Calculated properties

amorphous In-Ga-Zn oxide (In:Ga:Zn = 3:2:1), Ga atom (bonded to 4 O; to 5 O without the defect; 3.43 Å from the defect) at interstitial H (charge -1; as a hydroxyl; nearest metals Ga at 2.4 Å, In at 2.8 Å, In at 3.0 Å, In at 3.2 Å and Ga at 3.2 Å) by LAK on r²SCAN geometries (remark: such values missed their lab check; a learned potential made the glass; it may ionize in a larger cell; metals trap two of the electrons, and in HSE06 such forms are almost never as stable as charge +1; includes a lasting rearrangement of the glass) => quadrupole coupling C_Q of ⁷¹Ga 19.2 MHz
Ga-Zn-O in the amorphous phase (Ga:Zn at. ratio 2:1), Ga atom (bonded to 4 O; 2.62 Å from the defect) at interstitial H (charge -1; as a hydroxyl; nearest metals Ga at 2.4 Å, Ga at 2.5 Å, Ga at 2.6 Å, Ga at 2.8 Å and Zn at 3.0 Å) by HSE06 on r²SCAN geometries (remark: such values missed their lab check; a learned potential made the glass; metals trap two of the electrons; includes a lasting rearrangement of the glass) => quadrupole coupling C_Q of ⁷¹Ga -16.1 MHz